Computed values

At the r2SCAN level, MnBe2P2 [P-3m1] shows a formation energy of -0.40 eV/atom.
At the r2SCAN level, K7Na [Fm-3m] shows a mean atomic volume of 71.2 Å3/atom.